Computed values

We ran DFT-HSE06 on TaBi3O7(010) surface [C222_1, no. 20] (terminated by O (out of 4 O), with 2 Bi, 3 O (out of 4 O) and 2 O beneath, from the bulk band edges) and found that its E_vac − E_CBM is 2.11 eV.

We ran r2SCAN with HSE06 band edges on Cl on O's site in CaCrO4 [I41/amd] (in the growth that favours it most) and found that its formation energy for E_F in the middle of the band gap is 1.61 eV.